Calculated properties

r2SCAN+rVV10 predicts that Ru₂WO₇ in P2₁/c, #14 has a volume of 10.8 Å³ per atom.
a learned potential, on a structure that the potential relaxed and DFT didn't predicts that Mg3MoN4 in Pmn21 has a volume by a learned potential, on a structure that it relaxed and DFT didn't of 12.73 Å³ per atom, a formation energy by a learned potential, on a structure that it relaxed and DFT didn't of -0.851 eV per atom and an energy above rivals by a learned potential, on a structure that it relaxed and DFT didn't of 7 meV per atom.
r2SCAN+rVV10 predicts that Ga₄SnSb₂Se in I4̄2m, #121 has a magnetic moment of 0.00 μB per atom.
r²SCAN gives Cu₃MgAl₂O₆ in C2/m, #12 a formation energy of -2.13 eV per atom.
r²SCAN gives CaSc₂Si₂ in Pnma, #62 a density of 2.70 g/cm³, an energy above competing phases of 195 meV/atom, a cohesive energy of 4.45 eV/atom and a states at Fermi level of 0.34 per eV per atom.
r²SCAN predicts that Sr₂MgAlN₃ in P2₁/c, #14 has a calculated band gap of 2.14 eV.
r2SCAN+U predicts that SrNdMnRuO₆ in P2₁, #4 has a volume of 12.1 Å³ per atom.
HSE predicts that Y₄Zr₄O₅N₄I₆ in I4̄m2, #119 has a calculated band gap of 2.08 eV.
r²SCAN predicts that Co₃WN₅ in P31m, #157 has a density of 8.11 g/cm³, an energy above competing phases of 269 meV/atom, a cohesive energy of 5.01 eV/atom and a states at Fermi level of 0.42 per eV per atom.
r2SCAN+rVV10 predicts that a (015)-oriented surface of CsMn₄AsTe₃ in Amm2, #38 has a surface energy of 0.42 J/m².
r2SCAN+rVV10 gives Ga₄O₃ in P2₁/c, #14 a formation energy of -1.51 eV per atom.
r2SCAN+U predicts that lithium hypomanganate in P4̄3m, #215 has a shear modulus of 39 GPa and a Young's modulus of 99 GPa.
r²SCAN predicts that Sr₅CaRu₃H₁₈ in P3m1, #156 has a formation energy of -0.70 eV per atom.
r²SCAN gives Ca2SnSiTe6 in P-1 a density of 4.71 g/cm³, an energy above competing phases of 35 meV/atom and a cohesive energy of 3.40 eV/atom.
r2SCAN+DMFT at 600 K with a fixed double counting, paramagnetic gives Ni3Pd11Sb2 in C2/m (double counting: fixed, bands: r2scan, kelvin: 600) a paramagnet's gap by DMFT of 0.0 eV.
r²SCAN predicts that Ti₂NiGe₂ in I4̄2d, #122 has a density of 6.13 g/cm³, an energy above competing phases of 172 meV/atom, a cohesive energy of 4.90 eV/atom and a states at Fermi level of 0.26 per eV per atom.
r2SCAN+rVV10 predicts that Al₃CO₂ in Imm2, #44 has a calculated least direct gap of 1.06 eV.
r2SCAN+rVV10 predicts that Li4TlInBi2 in P-3m1 has a magnetic moment of 0.00 μB per atom.
r²SCAN gives BaLaYHfO₆ in P2₁, #4 a magnetic moment of 0.00 μB per atom.
r²SCAN predicts that TiIn₂C in P4/mmm, #123 has a volume of 22.4 Å³ per atom.
r2SCAN+U gives Li₂Mg₂Ni₂IrO₈ in Cmm2, #35 a magnetic moment of 0.00 μB per atom.
r²SCAN gives ScCo₂Pt in P4mm, #99 a formation energy of -0.54 eV per atom.
r²SCAN gives a (311̄)-oriented surface of Ru₄O₉ in C2/c, #15 a surface energy of 1.13 J/m².
r2SCAN+rVV10 predicts that Y8CoRhPd6Sb8 in F-43m has a density of 7.42 g/cm³, an energy above competing phases of 43 meV/atom, a cohesive energy of 5.09 eV/atom and a states at Fermi level of 0.26 per eV per atom.